{"compound": "orthorhombic magnesium scandium gallium sulfide MgScGaS4", "space_group": "Imma", "method": "GGA-PBEsol", "lowest optical phonon at the zone centre (negative if imaginary) [cm⁻¹]": 92.56, "mean lattice thermal conductivity at 300 K [W/(m K)]": 9.141, "mean lattice thermal conductivity at 300 K with a single isotope of each element [W/(m K)]": 9.208}
{"compound": "hexagonal Pd5In intermetallic", "space_group": "P-62m", "method": "r²SCAN", "formation energy [eV per atom]": -0.34}
{"compound": "PtCo2Pd", "space_group": "P4mm", "method": "AM05", "net magnetic moment [μB per atom]": 1.02}
{"compound": "tetragonal Cd3Hg2SeTe4", "space_group": "I-4m2", "method": "GGA-PBEsol", "shear modulus (Hill average) [GPa]": 13.72, "Young's modulus (Hill average) [GPa]": 37.19, "elastic constant C11 [GPa]": 66.65, "elastic constant C12 [GPa]": 25.96, "elastic constant C13 [GPa]": 37.35, "elastic constant C33 [GPa]": 52.23}
{"compound": "monoclinic MgSbSe2Br", "space_group": "C2/m", "method": "PET-OMat-S (machine-learned potential)", "shear modulus (Hill average) [GPa]": 13.80, "Young's modulus (Hill average) [GPa]": 33.95, "Poisson's ratio (Hill average)": 0.230, "longitudinal speed of sound in a polycrystal [km/s]": 2.910, "transverse speed of sound in a polycrystal [km/s]": 1.722, "elastic Debye temperature [K]": 188.4}
{"compound": "hexagonal potassium thallium silicide KTlSi", "space_group": "P-6m2", "method": "r²SCAN", "volume [Å³ per atom]": 32.1}
{"compound": "InGa3P4", "space_group": "R3m", "method": "r²SCAN", "lowest optical phonon at the zone centre (negative if imaginary) [cm⁻¹]": 54.38, "mean lattice thermal conductivity at 300 K [W/(m K)]": 42.59, "lattice thermal conductivity across the c axis at 300 K [W/(m K)]": 46.91, "lattice thermal conductivity along the c axis at 300 K [W/(m K)]": 33.96, "mean lattice thermal conductivity at 300 K with a single isotope of each element [W/(m K)]": 44.57}
{"compound": "tetragonal yttrium hafnium tantalum oxide YHf2TaO8", "space_group": "I-4m2", "method": "GAM", "remark": "doubtful: it includes the strain energy of another functional's geometry", "formation energy [eV per atom]": -2.61}
{"compound": "hexagonal Ti6ZnSn2 intermetallic", "space_group": "P-62m", "method": "PET-MAD-S 1.6 (machine-learned potential)", "remark": "doubtful: it relaxed to a cell whose proportions differ from the given one's by over 8%", "formation energy [eV per atom]": -0.26}
{"compound": "Ti2WNi", "space_group": "Fm-3m", "method": "PET-OMat-S (machine-learned potential)", "remark": "without LO-TO splitting", "highest zone-center phonon frequency [cm⁻¹]": 262}
{"compound": "rhombohedral BaSb2B2O7", "space_group": "R32", "method": "HSE06+BSE", "binding energy of the lowest direct exciton [eV]": 0.675, "energy of the lowest bright exciton [eV]": 3.314, "refractive index at 589 nm with excitons": 2.222}
{"compound": "monoclinic lithium indium bismuth telluride Li2InBiTe4", "space_group": "P2/m", "method": "GGA-PBEsol", "remark": "without LO-TO splitting", "highest zone-center phonon frequency [cm⁻¹]": 235}
{"compound": "TiO2", "space_group": "Pna21", "system": "-2% uniaxial strain along [010]", "method": "HISS", "calculated smallest direct gap [eV]": 5.748, "measured": "unstrained TiO2 (anatase, I41/amd): smallest direct gap 3.5 eV"}
{"compound": "orthorhombic magnesium zirconium titanium oxide MgZrTiO5", "space_group": "Cmc2_1", "method": "r2SCAN+D3(BJ)-ATM", "mean electron effective mass [electron masses]": 2.47}
{"compound": "LiCrBr4", "space_group": "I-4", "method": "r²SCAN", "formation energy [eV per atom]": -1.18}
{"compound": "YAl3N4", "space_group": "I-42m", "method": "optB88-vdW", "calculated smallest direct gap [eV]": 3.071}